{"formula": "Ti substituting for W at the (114)[1-10] symmetric tilt grain boundary in C11b WSi2", "case": "substituting for W 2.5 Å from the boundary plane, one solute atom per 0.82 nm²", "xc": "DFT-r2SCAN", "remark": "not checked against measurements", "impurity segregation energy with respect to a substitutional lattice site in bulk WSi2 (negative if bound) [eV]": -0.20}